Compound & Space group & System & Method & Result \\
\hline
tetragonal Sr(PF$_{6}$)$_{2}$ & P$\bar{4}$m2, #115 & - & HSE06 & computed monolayer bandgap E$_{g}$ 10.41 eV \\
orthorhombic ordered Hg$_{0.25}$Zn$_{0.75}$Te(110) slab & Pmn2$_{1}$, #31 & outermost layer ZnTe, subsurface Te & r2SCAN+rVV10 & displacement of surface zinc atoms away from the middle of the slab -0.64 angstrom; displacement of surface tellurium atoms away from the middle of the slab 0.14 angstrom \\